Simulation summary

| compound | symmetry | case | theory | remark | result |
|---|---|---|---|---|---|
| tetragonal AgCuIn<sub>2</sub>Te<sub>4</sub> | I-42m, no. 121 | - | PET-MAD-S 1.6 (machine-learned potential) | - | B<sub>0</sub> 44 GPa |
| monoclinic Ge<sub>7</sub>Si | Pm, no. 6 | neutral vacancy on the Ge sublattice (site 2 of 7), supercell of 32 atoms, under silicon-rich conditions | revTPSS | doubtful: it includes the strain energy of another functional's geometry | defect formation enthalpy ΔH<sub>f</sub> 2.28 eV |